Simulation summary

* (010)-oriented orthorhombic Ti2PtAl3 surface [#65], t_film = 12.0 Å: LDA (remark: doubtful: it includes the strain energy of another functional's geometry) surface formation energy 2.1 J/m^2
* (110)-oriented monoclinic Ca2Hf3O8 surface [#12], t_film = 16.4 Å: LDA (remark: doubtful: it includes the strain energy of another functional's geometry) surface formation energy 1.3 J/m^2